* α-cristobalite SiO2(101) surface with a single-silanol density of 4.9 nm⁻², reaction O-AlMe2* + H2O + H2O → O-AlMe(OH)* + CH4 + H2O (co-reactant's ligand exchange; following O-H* + AlMe3 → O-AlMe2* + CH4; the grafted Al is bonded to one O and one OH of the surface), A = 1.63 nm² per surface cell: rev-vdW-DF2//r2SCAN+rVV10 (remark: not checked against measurements; other bonds change too) coadsorption energy E_co-ads of both molecules before they react, negative if bound -1.39 eV